First-principles data

We ran hybrid DFT (HSE06) on As on Si's site next to B on C's site in 4H-SiC [P63mc] (4H polytype, charge +1, spin 1/2, on the quasi-cubic site of C and the quasi-cubic site of Si, about C1 symmetry, nucleus: C with 4 Si at 1.89 to 1.91 Å, 3.07 Å from the atom with the most spin, mean of 2 alike) (remark: probably depends on the cell's size) and found that its principal ¹³C hyperfine coupling constant of smallest magnitude is 2.68 MHz, its ¹³C hyperfine tensor eigenvalue with the second-largest absolute value is 2.81 MHz, its ¹³C hyperfine principal value Azz (largest in magnitude) is 36.4 MHz and its core spin-polarisation contribution to the ¹³C Fermi contact term is -12.7 MHz.